Simulation summary

hybrid DFT (HSE06) gives RbGaH2AsO4F3 (space group C2/c) a calculated lowest direct bandgap of 6.69 eV and a calculated band gap with SOC of 6.60 eV.